First-principles data

## hydroxyl-terminated α-Al₂O₃(0001) (15.3 μ-OH/nm²), band of the Al-O stretch of OH bonded to two Al (mixed with the rock of CH3 bonded to Si; antisymmetric Si-C stretch of CH3 bonded to Si; one mode per cell) at the reacting site before the step O-SiMe3* + ZnEt2 → O-ZnEt* + SiMe3Et (earlier: SiMe3(NMe2) binds at O-H and loses NMe2 as HNMe2), cell area 1.4 nm²
DFT-PBEsol results
remark: not checked against measurements
IIR per cell (E ⊥ surface): 2.0 km/mol

## pristine Re(0001), ordered monolayer of the thiol C6H6S (R-SH → RS* + ½ H2, R = phenyl), surface density 4.36 molecules per nm², 2 in each cell
rev-vdW-DF2 results
remark: this kind of calculation missed its lab check; such tilts were far too large
average tail tilt angle from the surface normal: 29 deg

## amorphous 3:2:1 indium-gallium-zinc oxide, O atom (bonded to 2 In and 1 Ga; 2.76 Å from the defect) at an O vacancy (charge +2; the missing O was bonded to 1 In, 2 Ga and 1 Zn; nearest metals In at 2.3 Å, Zn at 2.4 Å, Ga at 2.6 Å, Ga at 2.7 Å and Ga at 3.1 Å)
HSE06 on r2SCAN geometries results
remark: such values missed their lab check; a learned potential made the glass
¹⁷O NMR quadrupolar coupling parameter C_Q: 6.04 MHz

## amorphous 2:1:1 indium-gallium-zinc oxide, In atom (bonded to 6 O; 2.50 Å from the defect) at interstitial H (charge +1; as a hydroxyl; nearest metals In at 2.5 Å, In at 2.5 Å, Ga at 2.5 Å, Ga at 2.5 Å and In at 2.9 Å)
DFT-r2SCAN results
remark: such values missed their lab check, which had only other elements; a learned potential made the glass
QCC C_Q for In-115: 303 MHz
EFG asymmetry parameter η: 0.51

## (001)-oriented polar orthorhombic Hf₀.₅Zr₀.₅O₂ (space group Pca2_1) between short-circuited (111)-oriented molybdenum electrodes, 8 cation monolayers, no alloy disorder, single-domain state, abrupt contacts to bcc Mo strained onto the film, P defined relative to centrosymmetric cubic fluorite
PBEsol on r2SCAN+rVV10 geometries results
remark: the same calculation in HSE06 missed its lab check; the electrode is strained by up to 6.3%; an electrode reconstructed
electron Schottky barrier height with polarization pointing away from the interface: 1.07 eV
electron SBH at the interface on the head side of the polarization vector: 2.10 eV
hole injection barrier at the electrode to which the polarization points: 1.96 eV

## clean GaAs(110) slab, surface As atom (bonded to 3 Ga, and to Si of the adsorbate; 0.4 Å below the adsorbate-free surface's top heavy atom) beside reacted SiH2I2 (split into H2ISi (on As) and I (on Ga)), surface coverage 0.74 nm⁻²
PBEsol ΔSCF on r2SCAN+rVV10 geometries results
remark: its lab check passed, but had no case like this; its calibration, in a metal, may not carry over; other products may be lower
EB(As 3d5/2) (adsorbate-free surface E_vac = 0, calibrated to one experimental line): 46.27 eV

## gas-phase oxidative addition of SiH₂Cl₂ to (acetylacetonato)(1,5-cyclooctadiene)rhodium, giving Rh(SiH₂Cl)(acac)(cod)Cl, acac: acetylacetonate, cod: 1,5-cyclooctadiene
ωB97X-D3(BJ) results
Hirshfeld partial charge on the Rh atom of the first reactant: 0.34 e
bond distance d(Si–Cl) (reactant 2, reacting bond): 2.04 angstrom
MBO(Si–Cl) for the reacting bond in the second reactant: 1.18
q(Si) (Hirshfeld, second reactant): 0.35 e

## As vacancy in the interface region of Al₂O₃ on As-terminated In₀.₅Ga₀.₅As(001), at a depth of 1.1 Å in In₀.₅Ga₀.₅As, measured from interface 1 between its upper As-terminated (001) face and Al₂O₃
DFT-HSE06 results
remark: one site in one model; one charge is only metastable; this method missed its lab check
Et − Ev (+3/+2), In₀.₅Ga₀.₅As: 0.54 eV
Et − Ev (+2/+1), In₀.₅Ga₀.₅As: -0.21 eV
Et − Ev (+1/0), In₀.₅Ga₀.₅As: 0.94 eV
Et − Ev (0/-1), In₀.₅Ga₀.₅As: 1.06 eV

## bare (100) facet of MgO, ligand transfer O* + COF2 → O-COF* + F*, which hands F to a top Mg atom (originally bonded to 5 O), 1.41 nm² surface cell
r2SCAN+rVV10 results
remark: the saddle may be that of another motion
zero-point energy contribution to the activation energy from the adsorbed state: -0.01 eV
difference in zero-point vibrational energy between the transition state and the separated reactants: 0.03 eV

## fluorinated anatase TiO2(001), with 4.7 terminal F per nm², recoil ejection of Ti from the surface, kick along the outward normal to the Ti atom, which has 5 Ti-O bonds to the surface and lies 1.67 Å below the highest atom, 1.28 nm² cell at 0 K, one trajectory after a recoil of 15.93 eV, the departing fragment being the kicked atoms with any ligands that hung on them, less any that have broken away
r2SCAN molecular dynamics results
magnetic moment within the departing fragment's atomic spheres at 6.91 fs: 0.00 μ_B
magnetic moment within the departing fragment's atomic spheres at 14.71 fs: 0.00 μ_B
magnetic moment within the departing fragment's atomic spheres at 22.19 fs: 0.00 μ_B
magnetic moment within the departing fragment's atomic spheres at 33.7 fs: 0.00 μ_B
magnetic moment within the departing fragment's atomic spheres at 48.89 fs: 0.00 μ_B
magnetic moment within the departing fragment's atomic spheres at 65.46 fs: 0.00 μ_B

## heavily Zn-doped GaAlAs₂ (P-4m2) with 3.12% substitution on the Al sublattice (3.4×10²⁰ cm⁻³), periodically doped ordered alloy, neutral impurities, r2SCAN cell parameters from before doping, excluding SOC
TASK on r2SCAN geometries results
remark: the same calculation in HSE06 missed its lab check
computed doping-induced band gap change between the host-like band edges: -0.048 eV

## β-Si3N4(10-10) with 4.5 NH2 and 4.5 NH per nm², band of the Si-N stretch of NH2 bonded to Hf and Si (mixed with the rock of NH2 bonded to Hf and Si; one mode per cell) at the reacting site after the step N-H* + HfCl4 → N-HfCl3* + HCl, 1.3 nm² cell
DFT-PBEsol results
remark: the product may have lower forms
mean bond length ⟨r⟩ of the stretching bonds: 1.800 angstrom

## amorphous SiO₂ with 1.4 free OH per nm², reaction Si(tfac)4* + 4 H* (on O) → Si vacancy holding 4 H + Si(tfac)4(g) (tfac = trifluoroacetylacetonate) at a top Si atom (originally bonded to 4 O), 1.45 nm² surface cell
r2SCAN+rVV10 results
remark: not checked against measurements; a state may be metastable; another Si also takes a fifth neighbour, which the equation doesn't show; crowded by its periodic images; one patch of a glass that a learned potential made; the site is in a strained three-membered ring; the surface is metastable, as it has a lower form
energy change on desorption of the etch product: 2.50 eV

## a-HfO₂-coated a-SiO₂, O atom (bonded to 3 Hf at 2.06 to 2.22 Å; 2.2 Å from the defect's centre; 2.2 Å into the amorphous HfO2 from the interface) at an O vacancy with added H (charge +1; 1.2 Å into the amorphous HfO2 from the interface) in a stack
r2SCAN ΔSCF on HSE06 geometries results
remark: atoms' shifts narrowly missed their lab check; one small model of the interface
O 1s BE shift (reference: mean peak position inside the amorphous HfO₂, defect absent): 0.48 eV

## reaction Mo((CH3)3CN)(N(CH3)2)2* → Mo((CH3)3CN)(N(CH3)2)* + N(CH3)2* on Mo/Si-terminated tetragonal MoSi2(110)
harmonic transition-state theory on optB88-vdW//rev-vdW-DF2 results
remark: the same calculation in rev-vdW-DF2 missed its lab check on barriers
200 °C forward rate constant, log10(k/s⁻¹): 7.4
300 °C forward rate constant, log10(k/s⁻¹): 8.5
400 °C forward rate constant, log10(k/s⁻¹): 9.2
log10 of the reverse reaction rate per site in s⁻¹ at unit coverages and 300 °C: 5.8

## fluorinated bixbyite In2O3(111), with 3.4 bridging F per nm², surface In atom (bonded to 4 O, and to F of the adsorbate; 1.2 Å below the adsorbate-free surface's top heavy atom) beside reacted MoF6 (split into F5MoO (with O from the slab, on In) and F (on In)), coverage 0.56 per nm²
HSE06 ΔSCF on r2SCAN+rVV10 geometries results
remark: its lab check passed, but had no case like this; its calibration, in a metal, may not carry over; other products may be lower
EB(In 3d5/2) (adsorbate-free surface E_vac = 0, calibrated to one experimental line): 450.29 eV